When LiNiNpS3 (space group P21/m) is calculated with r²SCAN, the barycentre of the filled part of the S 3p band referenced to the Fermi energy is -3.44 eV.
We ran r²SCAN on Y2WMnSi2C (space group Cm) and found that its barycentre of the filled part of the Si 3p band referenced to the Fermi energy is -3.28 eV, its number of electrons in occupied 2p states per C atom is 3.3 and its barycentre of the filled part of the C 2p band referenced to the Fermi energy is -3.61 eV.
When Y2NiSb2 (space group P63/mmc) is calculated with r²SCAN, the barycentre of the filled part of the Sb 5p band referenced to the Fermi energy is -2.92 eV.
We ran r2SCAN+rVV10 on Y5GeSe5 (space group C2/m) and found that its barycentre of the filled part of the Se 4p band referenced to the Fermi energy is -4.09 eV.
We ran r2SCAN+rVV10 on PaSe2S (space group P21/m) and found that its barycentre of the filled part of the S 3p band referenced to the Fermi energy is -4.05 eV.
We ran r2SCAN+rVV10 on Rb4NpSe5 (space group I4) and found that its barycentre of the filled part of the Se 4p band referenced to the Fermi energy is -1.30 eV.
We ran r2SCAN+rVV10 on Sn3SeS3 (space group P21/m) and found that its barycentre of the filled part of the S 3p band referenced to the Fermi energy is -3.45 eV.
When Y4SiSe2S (space group P2/m) is calculated with r²SCAN, the barycentre of the filled part of the S 3p band referenced to the Fermi energy is -5.29 eV.
When AuSn3Se2 (space group I4/mmm) is calculated with r2SCAN+rVV10, the barycentre of the filled part of the Se 4p band referenced to the Fermi energy is -3.77 eV.
When La4GeBiTe2 (space group P2/m) is calculated with r2SCAN+rVV10, the barycentre of the filled part of the Te 5s band referenced to the Fermi energy is -11.87 eV, the number of electrons in occupied 5p states per Te atom is 4.5 and the barycentre of the filled part of the Te 5p band referenced to the Fermi energy is -3.64 eV.
We ran r2SCAN+rVV10 on K3NpV2Se6 (space group C2/m) and found that its barycentre of the filled part of the V 3d band referenced to the Fermi energy is -1.35 eV, its number of electrons in occupied 4p states per Se atom is 4.8 and its barycentre of the filled part of the Se 4p band referenced to the Fermi energy is -2.71 eV.
When La4P2TeSe (space group P2/m) is calculated with r2SCAN+rVV10, the barycentre of the filled part of the Te 5s band referenced to the Fermi energy is -11.92 eV, the number of electrons in occupied 5p states per Te atom is 4.4, the barycentre of the filled part of the Te 5p band referenced to the Fermi energy is -3.64 eV, the number of electrons in occupied 4p states per Se atom is 4.6 and the barycentre of the filled part of the Se 4p band referenced to the Fermi energy is -3.90 eV.
We ran r2SCAN+rVV10 on La2In3SnTe6 (space group C2/m) and found that its barycentre of the filled part of the Te 5p band referenced to the Fermi energy is -2.44 eV.
We ran r²SCAN on Ce3Hf2ZrP6 (space group C2/m) and found that its barycentre of the filled part of the P 3p band referenced to the Fermi energy is -3.31 eV.
When Ba2Sn2Sb2P (space group C2/m) is calculated with r2SCAN+rVV10, the barycentre of the filled part of the Sb 5s band referenced to the Fermi energy is -8.56 eV, the number of electrons in occupied 5p states per Sb atom is 4.0, the barycentre of the filled part of the Sb 5p band referenced to the Fermi energy is -1.69 eV, the number of electrons in occupied 3p states per P atom is 4.4 and the barycentre of the filled part of the P 3p band referenced to the Fermi energy is -1.98 eV.
When La4PTe2Se (space group P2/m) is calculated with r2SCAN+rVV10, the barycentre of the filled part of the Te 5s band referenced to the Fermi energy is -11.95 eV, the number of electrons in occupied 5p states per Te atom is 4.4, the barycentre of the filled part of the Te 5p band referenced to the Fermi energy is -3.63 eV, the number of electrons in occupied 4p states per Se atom is 4.4 and the barycentre of the filled part of the Se 4p band referenced to the Fermi energy is -4.41 eV.